Simulation summary

ε-titanium(II) hydride (I4/mmm, No. 139), +1.12% shear deformation between [001] and [110] by r2SCAN → lowest ω_opt(Γ) (< 0 if imaginary) 1083 cm-1, electron-phonon coupling parameter 0.233, electronic MFP λe (T = 300 K) 8.264 nm